Within VASP (PBEsol), GaP grown at 1000 °C (anion share 0.5) with Be at a doping level of 10^17 cm⁻³ is found to have a log10 hole carrier concentration (cm-3) of 16.98, an acceptor ionization energy of 0.0392 eV, a log10 of the compensating charge density in cm⁻³ of 13.51 and a supersaturation Δμ of -1.37 eV.